First-principles data

r2SCAN+rVV10 predicts that a (001)-oriented ferroelectric PbZr0.5Ti0.5O3 film (P4mm) sandwiched between short-circuited VN(001) electrodes (17 cation planes thick, ending in (Zr,Ti)O2, ordered alloy, rock-salt VN strained to fit the film, abrupt single-domain model) (remark: not checked against measurements) has an out-of-plane strain in the film's middle (relative to the bulk at the same in-plane lattice) of -0.4 % and a mean out-of-plane polar cation-anion offset in the bulk of 0.42 Å.
r2SCAN+rVV10 predicts that a zero-bias junction of FE ZrO2(001) (Pca2_1) with Ti-terminated TiN(111) on both sides (8 cation planes thick, rock-salt TiN strained to fit the film, abrupt single-domain model, polarization counted from cubic fluorite, with 1 O removed for each outermost cation at its top interface, polarized away from the top interface) (remark: not checked against measurements) has an out-of-plane strain in the film's middle (relative to the bulk at the same in-plane lattice) of 0.2 % and a mean out-of-plane polar cation-anion offset in the bulk of 0.29 Å.